First-principles data

InCuSiO₄ in Imma, No. 74, Ga substituting for Si, 1 in every 6 substituted
functional: HSE06 hybrid DFT
remark: doubtful
calculated largest eigenvalue gap in the neighborhood of the Fermi level: 0.411 eV

zirconium nitride Zr₄N₃ in I4/mmm, No. 139, (1 0 0) surface plane, 4.5-Å-thick slab
functional: r2SCAN+D3(BJ)
E_surf: 1.87 J m-2

Ti₃Mo₃Al₂ intermetallic in R32, No. 155, Pb substituting for Mo, 1 in every 12 substituted
functional: r2SCAN meta-GGA
electronic density of states near the Fermi level (within about 0.4 eV): 0.917 states/eV per atom

MgIr2Sn2 in P2/c, Sb substituting for Sn (4-fold site), 1 in 12
functional: r2SCAN meta-GGA
electronic density of states near the Fermi level (within about 0.4 eV): 0.385 states/eV per atom

ruthenium oxide RuO₂ in C2/m, No. 12, (1 1 0) surface plane, 9.0-Å-thick slab
functional: HSE03
work function: 4.88 eV
measured: RuO2 (P42/mnm): work function = 4.9 eV

Fe2S3N in Pm
functional: DFT-LDA
magnetic moment: 0.13 μB per atom

Sc₃PtGa₂Al₃ intermetallic in P6̄2m, No. 189, neutral Sc on the Al site, 27-atom cell, μi = μi(pure element)
functional: PET-OMAD-S (machine-learned potential)
ΔEf: 0.83 eV

lanthanum tin antimonide La₃SnSb₂ in Immm, No. 71
functional: r2SCAN meta-GGA
electronic density of states near the Fermi level (within about 0.4 eV): 0.561 states/eV per atom

Y₂PdGa intermetallic in Fm3̄m, No. 225, neutral Pd vacancy, 32-atom cell, μi = μi(pure element)
functional: mBEEF
remark: doubtful: it includes the strain energy of another functional's geometry
ΔEf: 2.25 eV

Pd13Tl9 in P-3m1, neutral Pd vacancy (site 2 of 4), 44-atom cell, Tl-rich
functional: HSE06 hybrid DFT
remark: doubtful: it includes the strain energy of another functional's geometry
ΔEf: 0.53 eV

zirconium telluride Zr₅Te₄ in I4/m, No. 87, B substituting for Te, 1 in every 12 substituted
functional: r2SCAN meta-GGA
a-axis lattice constant: 10.88 Å
cell length c: 3.839 Å
average distance from the dopant site to its 6 nearest neighbors: 2.564 Å
relative change in volume per atom: -0.712 %

cadmium mercury telluride CdHgTe₂ in I4̄2d, No. 122, (1 1 0) surface plane, 13.8-Å-thick slab
functional: EV93
E_vac − E_CBM: 3.79 eV